## AlZn2Cu in Pmm2, No. 25
r²SCAN+SOC results
calculated Eg: 0.00 eV

## Zn2Ti3Zr3Si in P-62m, No. 189
mBEEF results
remark: doubtful: it relaxed to a cell whose proportions differ from the given one's by over 8%
cell volume per atom: 17.9 Å3/atom

## ordered Ba0.5Sr0.5CuAs in P-3m1, No. 164
PBEsol results
remark: without LO-TO splitting
ω_max(Γ): 197 1/cm

## NiSi2 in Fm-3m, No. 225
LDA results
minimum optical phonon frequency ω_min at the Γ point (imaginary modes negative): 314.4 1/cm

## ordered La2Si0.5Ge0.5S in I-4m2, No. 119
HSEsol results
remark: doubtful: the average over energy may be far from the value at the Fermi level itself, and can even change the other way
DOS within ~0.2 eV of EF: 0.198 states/eV per atom

## Rh2Ta in P6_3/mmc, No. 194
HSE06 results
cell volume per atom: 15.0 Å3/atom

## ordered Cs0.25K0.25Li0.5Cl in Cmmm, No. 65
r2SCAN results
electron effective mass m*: 0.50 mₑ

## Re2FeSn3 in Cmmm, on the lattice of Mn2FeSn3
r2SCAN results
DOS within ~0.2 eV of EF: 0.625 states/eV per atom
spin polarisation of the electronic states near the Fermi level: 2.64 %
largest atomic spin magnetic moment: 2.704 Bohr magnetons